Calculated properties

When Sc2N (scandium nitride) (P6_3mc, #186) is calculated with HSE12, the cell volume per atom is 16 A^3/atom. We ran PBEsol on the La-In-Ga-Al compound La2In3GaAl4 (Amm2, #38) and found that its cell volume per atom is 23 A^3/atom. When the Ir-Tl compound Ir5Tl (Cmmm, #65) is calculated with HISS, the cell volume per atom is 15 A^3/atom. We ran SevenNet-l3i5 (machine-learned potential) on Cd2 O1 Se1 (Pnma, #62) and found that its cell volume per atom is 21 A^3/atom. We ran SevenNet-l3i5 (machine-learned potential) on Fe5Ge (C2/m) and found that its cell volume per atom is 12 A^3/atom. We ran r2SCAN+D3(BJ) on Cs2Li4BiSb (cesium lithium bismuth antimonide) (Pmm2, #25) and found that its cell volume per atom is 32 A^3/atom. When the Ta-Zn-Ga compound Ta2ZnGa3 (R-3m, #166) is calculated with rev-vdW-DF2, the cell volume per atom is 15 A^3/atom. When Cs2Na2HgAs2 (cesium sodium mercury arsenide) (R-3m, #166) is calculated with PET-MAD-S 1.6 (machine-learned potential), the cell volume per atom is 38 A^3/atom. When Y3SnSb4 (Pm-3m) is calculated with LDA, the cell volume per atom is 28 A^3/atom. We ran r2SCAN on wurtzite beryllium telluride (ε_biax = +1.5% in the (11-20) plane) and found that its cell volume per atom is 23 A^3/atom. We ran r2SCAN+SOC on RhAl (rhodium aluminide) (P2/m, #10) and found that its cell volume per atom is 14 A^3/atom. When ordered Ge0.25Si0.75 (P-4m2, #115) is calculated with r2SCAN, the cell volume per atom is 21 A^3/atom. We ran HSEsol on Cu2 Mg1 Se1 Sn1 Te3 (Cm, #8) and found that its cell volume per atom is 28 A^3/atom. We ran PET-OMat-S (machine-learned potential) on In2Al2PSbAs2 (Pm) and found that its cell volume per atom is 27 A^3/atom. We ran PBEsol on CaSc2ZrO6 (calcium scandium zirconium oxide) (R-3, #148) and found that its cell volume per atom is 14 A^3/atom. We ran r2SCAN on As3 Ga1 In3 P1 (R3m, #160) and found that its cell volume per atom is 26 A^3/atom. When Ge5 Si1 (I-4m2, #119) is calculated with PBEsol, the cell volume per atom is 22 A^3/atom. We ran SevenNet-l3i5+D3(BJ) (machine-learned potential) on As2 F2 Hf1 O6 (P-3m1, #164) and found that its cell volume per atom is 15 A^3/atom. We ran PET-OMat-S (machine-learned potential) on CoPd (P4/mmm) and found that its cell volume per atom is 13 A^3/atom. We ran r2SCAN+rVV10 on As1 Bi1 Lu2 O8 (C2, #5) (ε_biax = -1.2% in the (001) plane) and found that its cell volume per atom is 12 A^3/atom. We ran PBEsol on the Ti-Nb-Co compound Ti4NbCo (P4/mmm, #123) and found that its cell volume per atom is 15 A^3/atom. When Sc2TiAlO (P4/mmm) is calculated with TM, the cell volume per atom is 16 A^3/atom. When RhPdZnGa (Cmm2) is calculated with PET-OMat-S (machine-learned potential), the cell volume per atom is 14 A^3/atom. We ran PET-OMAD-S (machine-learned potential) on Sr2MgWO6 (strontium magnesium tungstate) (P-1, #2) and found that its cell volume per atom is 12 A^3/atom.